Simulation summary

monoclinic ZrO2 (P21/c), Tc on Zr's site, charge +3; DFT-r2SCAN (remark: such values missed their lab check, which had only other elements); initial-state Zr 3d binding-energy shift from the perfect crystal (one atom 4.0 Å from the defect's centre) 0.71 eV
ordered Hf0.5Zr0.5O2 (Pc), La(Hf)-Al(Hf) associate, polar orthorhombic phase, Hf and Zr in alternate (001) planes, charge -2; DFT-r2SCAN (remark: such values missed their lab check, which had only other elements); initial-state Zr 3d binding-energy shift from the perfect crystal (one atom 4.9 Å from the defect's centre) -0.54 eV